At the r2SCAN+rVV10 level, InGaSnF6 in P3m1 shows an electron density of states mass of 1.1 m_e, an effective density of conduction states at 300 K of 2.8e+19 per cm³, a distance to the next conduction band of 1.26 eV, a hole mass of 4.2 m_e, a hole density of states mass of 7.0 m_e and an effective density of valence states at 300 K of 4.6e+20 per cm³.

According to r2SCAN+U, MgAlVO4 in Imma has an electron density of states mass of 3.6 m_e, an effective density of conduction states at 300 K of 1.7e+20 per cm³, a distance to the next conduction band of its spin of 0.00 eV, a hole mass of 9.2 m_e, a hole density of states mass of 14 m_e and an effective density of valence states at 300 K of 1.4e+21 per cm³.